DFT results

## monoclinic HfO2, vanadium-on-Hf substitution, charge +1
PBEsol results
4th shortest V–O interatomic distance: 2.02 Å
k_stretch(V–O) for the 4th nearest O: 0.1 eV/Å²
5th shortest V–O interatomic distance: 2.07 Å
k_stretch(V–O) for the 5th nearest O: -0.2 eV/Å²
6th shortest V–O interatomic distance: 2.24 Å
k_stretch(V–O) for the 6th nearest O: -2.3 eV/Å²

## ZnInGaO4 (space group R3m), V on Zn's site, ordered model, charge +3
r2SCAN results
distance between V and its 3 nearest O neighbours: 1.74 Å
force constant k of the V–O stretch (3 nearest O atoms): 22.6 eV/Å²
4th shortest V–O interatomic distance: 1.76 Å
k_stretch(V–O) for the 4th nearest O: 18.7 eV/Å²
5th shortest V–O interatomic distance: 2.47 Å
k_stretch(V–O) for the 5th nearest O: -2.7 eV/Å²